Within PBEsol, Ge1 N1 Sr2 Zn1 (space group P21/m, No. 11) is found to have a ΔH_f of -0.58 eV/atom.

Within r2SCAN, Al1 Cu7 (space group R-3m, No. 166) is found to have an atomic volume of 11.9 Å³ per atom.

Ag3 La2 Mg3 Y1 (space group Amm2, No. 38) was studied in BEEF-vdW, where its atomic volume equals 26.0 Å³ per atom.

Au6 Pd7 Sn3 (space group P4/mmm, No. 123) was studied in HSE06, where its electronic DOS in a window of about ±0.4 eV centered on the Fermi energy equals 0.294 states/eV per atom.

A neutral V vacancy in ZrV4Mo (space group F-43m) (24-atom cell) was studied in PBEsol, where its electronic DOS in a window of about ±0.4 eV centered on the Fermi energy equals 1.214 states/eV per atom.

Within r2SCAN, neutral antisite indium on the scandium sublattice (InSc) in In1 Ir1 O8 Sc2 (space group Cmmm, No. 65) (24-atom simulation cell, with respect to the elemental phases) is found to have an E_form of 5.22 eV.

Neutral antisite magnesium on the zinc sublattice (MgZn) (site 2 of 4) in Mg3 Sn1 Zn8 (space group P3m1, No. 156) (periodic cell with 36 atoms) was studied in PBEsol, where its electronic DOS in a window of about ±0.4 eV centered on the Fermi energy equals 0.297 states/eV per atom.

a (100)-oriented Al1 Ge1 Sc1 surface (space group P4/nmm, No. 129) (3.9 Å thick) was studied in HISS, where its calculated E_g equals 0.00 eV.

Within HSE06, Hg6 S1 Se5 (space group P1, No. 1) is found to have a calculated energy of the lowest unoccupied state relative to the highest occupied state of 0.000 eV.

Cr1 Hf6 Sn2 (space group P-62m, No. 189) was studied in LDA, where its electronic DOS in a window of about ±0.4 eV centered on the Fermi energy equals 0.902 states/eV per atom.

A 2D sheet of O5 Se1 U1 (space group P21/m, No. 11) (2-layer-thick film) was studied in r²SCAN+D3(BJ), where its cleaving energy equals 0.44 J/m^2.

I4 Li1 Y1 (space group P2/m, No. 10) was studied in rev-vdW-DF2, where its ΔH_f equals -1.66 eV/atom.

Within PET-OMat-S (machine-learned potential), YRhSb (space group F-43m) is found to have a ΔH_f of -0.94 eV/atom.

Within PBEsol, a (001)-oriented film of Ge1 Mn4 S8 (thickness: approx. 14 Å, indexing: ordered cell, substitution: O for outermost S) is found to have an average nearest-neighbor distance of 2.099 Å, a vertical height h between the lowest and highest atoms of 11.19 Å and a nearest-neighbor distance between a substituted site and the rest of the film of 1.819 Å.

A neutral H interstitial in FeNiAs (space group P31m) (27-atom cell, from the pure elements) was studied in BEEF-vdW (remark: not the ground state; doubtful: it includes the strain energy of another functional's geometry), where its E_form equals 1.09 eV.

Within PBEsol, K5PtAuO2 (space group P4/mmm) is found to have a ΔH_f of -0.71 eV/atom.

Within PBEsol, a neutral O vacancy (site 2 of 2) in Cs4O5At (space group I4) (30-atom cell) (remark: doubtful: the average over energy may be far from the value at the Fermi level itself, and can even change the other way) is found to have an electronic DOS in a window of about ±0.4 eV centered on the Fermi energy of 0.208 states/eV per atom.

Within HISS, Ba1 Sr4 Zn1 (space group P4/mmm, No. 123) is found to have an electronic DOS in a window of about ±0.4 eV centered on the Fermi energy of 1.017 states/eV per atom.

Within PET-MAD-S 1.6 (machine-learned potential), the (100) surface of Ca2Pd2Ga (space group C2/c) (9.5 Å film) is found to have an E_surf of 0.93 J/m^2.

A neutral nitrogen vacancy (VN) (site 5 of 5) in B3 In2 N5 (space group Cm, No. 8) (periodic cell with 30 atoms) was studied in PBEsol, where its total spin magnetic moment of the cell equals 0.968 Bohr magnetons and its maximum site-projected spin moment equals 0.238 Bohr magnetons.

Within r²SCAN+rVV10, a (001)-oriented F4 Fe1 Mg1 surface (space group C2/c, No. 15) (3.6 Å thick) is found to have an E_vac − E_CBM of 4.03 eV.

Within r²SCAN+SOC, the (11-20) surface of La2SbSe (space group R-3m) (6.6 Å film) is found to have an E_vac − E_F of 3.08 eV.

Within PBEsol, H4 Mg1 Sr1 (space group Cmc21, No. 36) is found to have a ΔH_f of -0.43 eV/atom.

Within HSE06, a (100)-oriented Cd6 S1 Se4 Te1 surface (space group C2, No. 5) (6.5 Å thick) is found to have a calculated E_g of 2.31 eV.